Calculated properties

crystal  space group  case  theory  remark  isotropic ⁹¹Zr hyperfine coupling a [MHz]
monoclinic ZrO2  P21/c  Nb on Zr's site next to Si on Zr's site, charge 0, spin 1/2, about C1 symmetry, nucleus: Zr with 7 O at 2.03 to 2.31 Å, 3.94 Å from the atom with the most spin  r2SCAN on HSE06 geometries  hardly checked against measurements for such a metal; the isotropic part is numerically unsure by about 3 MHz; the isotropic part lacks core polarization; in a test radical the isotropic part was over 25% off the all-electron value  -5.44